Simulation summary

| Crystal | Space group | Method | Result |
|---|---|---|---|
| CoRuZnGa | #119 | DFT (r2SCAN) | field gradient Vzz (Co) -4.08 ×10²¹ V/m²; field gradient's asymmetry (Co) 0.00; quadrupole coupling size (Co) 41.5 MHz; highest NQR line (Co) 8.89 MHz; field gradient Vzz (Ru) 1.28 ×10²¹ V/m²; field gradient's asymmetry (Ru) 0.00 |
| TiRh4Zn2Si | P4/mmm | DFT (r2SCAN) | field gradient Vzz (Ti) 0.62 ×10²¹ V/m²; field gradient's asymmetry (Ti) 0.00; quadrupole coupling size (Ti) 3.69 MHz; highest NQR line (Ti) 0.791 MHz; field gradient Vzz (Rh) -1.81 ×10²¹ V/m²; field gradient's asymmetry (Rh) 0.86 |
| SrNb3S6 | P63/mcm | DFT (r2SCAN) | field gradient Vzz (Sr) -7.45 ×10²¹ V/m²; field gradient's asymmetry (Sr) 0.00; quadrupole coupling size (Sr) 54.9 MHz; highest NQR line (Sr) 9.16 MHz; field gradient Vzz (S) -2.43 ×10²¹ V/m²; field gradient's asymmetry (S) 0.24 |
| YCuSbO | #129 | DFT (r2SCAN) | field gradient Vzz (Y) 6.33 ×10²¹ V/m²; field gradient's asymmetry (Y) 0.00; field gradient Vzz (Cu) 0.51 ×10²¹ V/m²; field gradient's asymmetry (Cu) 0.00; quadrupole coupling size (Cu) 2.70 MHz; highest NQR line (Cu) 1.35 MHz |
| Sr6Sn2Si | #189 | DFT (r2SCAN) | field gradient Vzz (Sn) 3.79 ×10²¹ V/m²; field gradient's asymmetry (Sn) 0.00; field gradient Vzz (Si) -2.65 ×10²¹ V/m²; field gradient's asymmetry (Si) 0.00 |
| Y2Au3Si2 | #12 | DFT (r2SCAN) | field gradient Vzz (Y) -1.37 ×10²¹ V/m²; field gradient's asymmetry (Y) 0.63; field gradient Vzz (Si) -3.59 ×10²¹ V/m²; field gradient's asymmetry (Si) 0.63 |
| YbCrO3 | Pnma | r2SCAN+U | field gradient Vzz (Cr) 0.46 ×10²¹ V/m²; field gradient's asymmetry (Cr) 0.35; quadrupole coupling size (Cr) 1.68 MHz; highest NQR line (Cr) 0.857 MHz |
| Cu2CdSn3S8 | #166 | DFT (r2SCAN) | field gradient Vzz (Sn) 1.52 ×10²¹ V/m²; field gradient's asymmetry (Sn) 0.83 |
| LaY2Ga6 | P6/mmm | DFT (r2SCAN) | field gradient Vzz (La) 2.47 ×10²¹ V/m²; field gradient's asymmetry (La) 0.00; quadrupole coupling size (La) 12.3 MHz; highest NQR line (La) 2.63 MHz; field gradient Vzz (Y) 2.02 ×10²¹ V/m²; field gradient's asymmetry (Y) 0.00 |
| La3ScO6 | R-3 | DFT (r2SCAN) | field gradient Vzz (La) -11.2 ×10²¹ V/m²; field gradient's asymmetry (La) 0.28; quadrupole coupling size (La) 55.6 MHz; highest NQR line (La) 11.8 MHz |
| Fe2PdI8 | #12 | r2SCAN+U+rVV10 | field gradient Vzz (Fe) 5.84 ×10²¹ V/m²; field gradient's asymmetry (Fe) 0.62 |
| RbPb2NpCl8 | #10 | r2SCAN+U | field gradient Vzz (Rb) 2.05 ×10²¹ V/m²; field gradient's asymmetry (Rb) 0.12; quadrupole coupling size (Rb) 6.62 MHz; highest NQR line (Rb) 3.32 MHz; field gradient Vzz (Pb) 9.99 ×10²¹ V/m²; field gradient's asymmetry (Pb) 0.92 |